Compound, Space group, Functional, Result
KFe3(SO4)2(OH)6, R-3m, r2SCAN+U, first-neighbor distance r(H–O) 0.97 Å; first-neighbor distance r(S–O) 1.47 Å; first-neighbor distance r(Fe–O) 1.99 Å; first-neighbor distance r(K–O) 2.83 Å
cubic CuPt7, Fm-3m, r²SCAN, first-neighbor distance r(Pt–Cu) 2.76 Å; smallest platinum–platinum separation d_min 2.76 Å
α-silver(II) sulphate, C2/c, r²SCAN, first-neighbor distance r(S–O) 1.48 Å; first-neighbor distance r(Ag–O) 2.13 Å
tetragonal GaCuSiSe4, I-4, r²SCAN, first-neighbor distance r(Si–Se) 2.29 Å; first-neighbor distance r(Cu–Se) 2.42 Å; first-neighbor distance r(Ga–Se) 2.43 Å
tetragonal VCuAg2Te4, P-42m, r2SCAN+rVV10, first-neighbor distance r(Cu–Te) 2.52 Å; first-neighbor distance r(V–Te) 2.60 Å; first-neighbor distance r(Ag–Te) 2.71 Å
monoclinic Sr2TiO4 (distrontium titanate), P21/c, r²SCAN, first-neighbor distance r(Ti–O) 1.78 Å; first-neighbor distance r(Sr–O) 2.40 Å
MgZnO2, I-42d, r²SCAN, first-neighbor distance r(Mg–O) 1.96 Å; first-neighbor distance r(Zn–O) 1.98 Å
orthorhombic MoYO3, Pnma, r2SCAN+U, first-neighbor distance r(Mo–O) 2.11 Å; first-neighbor distance r(Y–O) 2.22 Å
tetragonal Mn5MgO8, I-4m2, r2SCAN+U, first-neighbor distance r(Mn–O) 1.93 Å; first-neighbor distance r(Mg–O) 1.99 Å
rhombohedral CaSrTe2, R-3m, r2SCAN+rVV10, first-neighbor distance r(Ca–Te) 3.20 Å; first-neighbor distance r(Sr–Te) 3.31 Å
post-perovskite calcium ruthenium trioxide, -, r²SCAN, first-neighbor distance r(Ru–O) 1.95 Å; first-neighbor distance r(Ca–O) 2.35 Å
rhombohedral Eu2PBr, R-3m, r2SCAN+rVV10, first-neighbor distance r(Eu–P) 2.91 Å; first-neighbor distance r(Eu–Br) 3.20 Å
rhombohedral Fe(H2PO2)3 (iron(III) phosphinate), R-3, r2SCAN+rVV10, first-neighbor distance r(H–P) 1.40 Å; first-neighbor distance r(P–O) 1.52 Å; first-neighbor distance r(Fe–O) 2.01 Å
monoclinic ZnCu2GeTe2S2, C2, r²SCAN, first-neighbor distance r(Cu–S) 2.28 Å; first-neighbor distance r(Ge–S) 2.31 Å; first-neighbor distance r(Zn–S) 2.37 Å; first-neighbor distance r(Cu–Te) 2.57 Å
monoclinic BiBa2SbO6, C2/m, r²SCAN, first-neighbor distance r(Sb–O) 2.00 Å; first-neighbor distance r(Bi–O) 2.32 Å; first-neighbor distance r(Ba–O) 2.74 Å
cubic IrZnBa2O6, Fm-3m, r²SCAN, first-neighbor distance r(Ir–O) 1.94 Å; first-neighbor distance r(Zn–O) 2.11 Å; first-neighbor distance r(Ba–O) 2.86 Å
Sr3Si2As4, C2/c, r2SCAN+rVV10, first-neighbor distance r(Si–As) 2.33 Å; first-neighbor distance r(Sr–As) 3.10 Å
tetragonal AlNaTe2, I4/mcm, r2SCAN+rVV10, first-neighbor distance r(Al–Te) 2.64 Å; smallest sodium–sodium separation d_min 3.41 Å
tetragonal FeCsF4, P4/nmm, r2SCAN+U, first-neighbor distance r(Fe–F) 1.88 Å; first-neighbor distance r(Cs–F) 3.03 Å
monoclinic PdCoY2O6, P21/c, r2SCAN+U, first-neighbor distance r(Pd–O) 2.01 Å; first-neighbor distance r(Co–O) 2.03 Å; first-neighbor distance r(Y–O) 2.24 Å
BiCuO2, P21/m, r2SCAN+rVV10, first-neighbor distance r(Cu–O) 1.82 Å; first-neighbor distance r(Bi–O) 2.16 Å
monoclinic Zn2Sr3P4, C2/m, r²SCAN, smallest phosphorus–phosphorus separation d_min 2.25 Å; first-neighbor distance r(Zn–P) 2.48 Å; first-neighbor distance r(Sr–P) 3.00 Å
SrYAgTe3, Cmcm, r2SCAN+rVV10, first-neighbor distance r(Ag–Te) 2.77 Å; first-neighbor distance r(Y–Te) 3.10 Å; first-neighbor distance r(Sr–Te) 3.33 Å
Er3GaS6, Cmc21, r²SCAN, first-neighbor distance r(Ga–S) 2.26 Å; first-neighbor distance r(Er–S) 2.64 Å